Simulation summary

hydroxylated monoclinic HfO2(-111), with 2.3 terminal OH and 2.3 bridging OH per nm², reaction O-H* + Hf(NEt2)4 → O-Hf(NEt2)3* + HNEt2 (first ligand exchange), 1.31 nm² cell by ωB97M-V//r2SCAN+rVV10 (remark: not checked against measurements) → ΔE_ads before reaction (negative if bound) -2.15 eV, reaction energy ΔE, separated reactants → separated products -2.79 eV, reaction energy from separated reactants to separated products, best site found -3.21 eV, energy of reaction from isolated reactants to adsorbed products, before any product desorbs -2.38 eV
β-Si3N4(0001) with 6.0 OH and 6.0 NH per nm², etch step (*N)2(*NH)SiF + H2O(g) → (*N)2SiF(OH)···*NH2 (H2O adding across the Si-N back bond (to *NH)), 1.50 nm² cell by r2SCAN+rVV10 (remark: not checked against measurements; the surface is metastable, as it has a lower form) → energy of adsorption before reaction (negative = favourable) -0.61 eV, E(product) − E(separated reactants) 0.54 eV
clean (111) surface of Ir, reaction H2 → H* + H* (dissociative adsorption), 1.02 nm² cell by r2SCAN+rVV10 (remark: not checked against measurements) → ΔE_ads before reaction (negative if bound) -0.05 eV, energy of the product relative to the separated reactants -0.95 eV, reaction energy for the lowest-energy site found, from separated reactants to product -1.07 eV
α-cristobalite SiO2(101) slab terminated by 4.9 single Si–OH groups per nm² of surface, etch step (*O)3HfF + H2O(g) → (*O)2HfF(OH)···*OH (H2O adding across the Hf-O back bond; Hf in place of the reacting Si atom), 1.63 nm² cell by HSE06-D3(BJ)//r2SCAN+rVV10 (remark: not checked against measurements) → energy of adsorption before reaction (negative = favourable) -1.01 eV, E(product) − E(separated reactants) -0.29 eV, energy of reaction from isolated reactants to product at the most favorable site sampled -0.65 eV
Si(100)-(2×1):F with one F on each dimer atom, etch step F2(g) → F (on a further Si and a further Si) + F (on its neighbour Si), with the surface's Si-Si parted (the first reaction of F2 near the Ge-Si dimer bond of (*Si)2(*SiF)GeF; Ge in place of the reacting Si atom), 1.18 nm² cell by HSE06-D3(BJ)//r2SCAN+rVV10 (remark: not checked against measurements) → adsorption energy of the reactant in the initial state, negative when bound 0.02 eV, E(product) − E(separated reactants) -5.61 eV
Ge(110) with a single hydrogen atom chemisorbed on each first-layer germanium atom, etch step (*Ge)(*GeH)2GeH + HF(g) → (*Ge)(*GeH)2GeF + H2(g) (HF replacing H), 1.36 nm² cell by r2SCAN+rVV10 (remark: not checked against measurements) → energy of adsorption before reaction (negative = favourable) -0.15 eV, overall reaction energy (isolated reactants to isolated products) -0.42 eV, ΔE_rxn from isolated reactants to adsorbed products (before desorption) -0.46 eV, desorption energy E_des of the volatile product 0.05 eV
Si0.5Ge0.5(100)-(2×1):H (one H per dimer atom), etch step (*Si)2Si(OH)2 + H2O(g) → (*Si)Si(OH)3 + *SiH (H2O breaking the Si-Si back bond; once the site has reacted with 1 H2O), at the Si that starts bonded to O at 1.64, O at 1.65, Si at 2.36 and Si at 2.36 Å, whose 2.36 Å bond breaks, 1.22 nm² cell by RPBE//r2SCAN+rVV10 (remark: not checked against measurements; one random arrangement of the alloy) → energy of adsorption before reaction (negative = favourable) -0.16 eV, E(product) − E(separated reactants) -0.38 eV
Si0.75Ge0.25(001)-(2×1), clean surface, reaction SiH3CH3(g) → SiH2CH3* + H* (dissociative adsorption) at the two atoms of one dimer (bare Si and bare Si), 2.41 nm² cell by r2SCAN+rVV10 (remark: not checked against measurements; one random arrangement of the alloy) → ΔE_ads before reaction (negative if bound) -0.69 eV, energy of the product relative to the separated reactants -2.30 eV
OH-covered a-Ta2O5 with 4.7 OH nm⁻², reaction O-H* + AlMe2Cl → O-AlMeCl* + CH4 (first ligand exchange), 1.27 nm² cell by RPBE//r2SCAN+rVV10 (remark: not checked against measurements; one patch of a glass that a learned potential made; other bonds change too) → ΔE_ads before reaction (negative if bound) -1.23 eV
H-covered 4H-SiC(0001), reaction SiH4(g) + H* → SiH3* + H2(g) (exchange with a surface group; the molecule's Si atom gives one of its own H atoms to the leaving group, and takes the surface's) at a surface Si atom, 0.98 nm² cell by HSE06-D3(BJ)//r2SCAN+rVV10 (remark: not checked against measurements) → ΔE_ads before reaction (negative if bound) -0.21 eV, reaction energy ΔE, separated reactants → separated products 1.66 eV, energy of reaction from isolated reactants to adsorbed products, before any product desorbs 1.60 eV, desorption energy E_des (gaseous product) 0.06 eV
Si(001)-(2×1) with H on the surrounding sites and one subsurface Sb atom right under the reaction site, reaction SiH2Cl2(g) → SiH2Cl* + Cl* (dissociative adsorption) at the two atoms of one dimer (bare Si and bare Si), 2.36 nm² cell by HSE06-D3(BJ)//r2SCAN+rVV10 (remark: not checked against measurements) → ΔE_ads before reaction (negative if bound) -0.55 eV, energy of the product relative to the separated reactants -1.57 eV
fluorinated alpha-Al2O3(0001), 15.3 F/nm², ligand transfer F* + Sn(acac)2 → acac* + SnF(acac), which hands acac to a top Al atom (originally bonded to 3 O and 3 F), 1.37 nm² cell by RPBE//r2SCAN+rVV10 (remark: not checked against measurements) → adsorption energy of the reactant in the initial state, negative when bound 0.42 eV, overall reaction energy, separated reactants to separated products 1.87 eV